First-principles data

With r2SCAN meta-GGA, we obtain for a neutral rubidium vacancy in Rb2TaSCl5 (I4mm, tetragonal) (periodic cell with 36 atoms) an average displacement of first-nearest-neighbor atoms away from the defect site of 0.039 Å and a largest displacement of a host atom of 0.139 Å.
With GGA-PBEsol, we obtain for a neutral strontium vacancy in ordered Ba0.75Sr0.25Mg2 (R3m, rhombohedral) (periodic cell with 48 atoms) an average displacement of first-nearest-neighbor atoms away from the defect site of -0.003 Å and a largest displacement of a host atom of 0.240 Å.
With r2SCAN meta-GGA, we obtain for a neutral aluminum vacancy (site 3 of 3) in In4Al3Sb7 (Cm, monoclinic) (periodic cell with 42 atoms) an average displacement of first-nearest-neighbor atoms away from the defect site of -0.505 Å and a largest displacement of a host atom of 2.131 Å.
With r2SCAN meta-GGA, we obtain for a neutral mercury vacancy (site 2 of 3) in ordered Hg0.75Zn0.25Se0.5Te0.5 (Pm, monoclinic) (periodic cell with 32 atoms) an average displacement of first-nearest-neighbor atoms away from the defect site of -0.385 Å and a largest displacement of a host atom of 0.486 Å.
Calculations on a neutral oxygen vacancy (4-fold site) in Ba3SiO5 (P-43m, cubic) (periodic cell with 36 atoms) with r2SCAN meta-GGA yield an average displacement of first-nearest-neighbor atoms away from the defect site of -0.111 Å and a largest displacement of a host atom of 0.155 Å.
Calculations on a neutral yttrium-on-aluminum antisite (site 2 of 2) in Y5ScAl4 (P4/mmm, tetragonal) (periodic cell with 40 atoms) with r2SCAN meta-GGA yield an average displacement of first-nearest-neighbor atoms away from the defect site of 0.117 Å and a largest displacement of a host atom of 0.182 Å.
With r2SCAN meta-GGA, we obtain for a neutral As vacancy (next to 4 Ga) in In3Ga5As8 (Fmm2) (32-atom cell) an average displacement of first-nearest-neighbor atoms away from the defect site of -0.043 Å and a largest displacement of a host atom of 0.551 Å.
With GGA-PBEsol, we obtain for a neutral phosphorus vacancy (site 1 of 6) in In3Ga2AlP6 (Pm, monoclinic) (periodic cell with 24 atoms) an average displacement of first-nearest-neighbor atoms away from the defect site of -0.234 Å and a largest displacement of a host atom of 0.522 Å.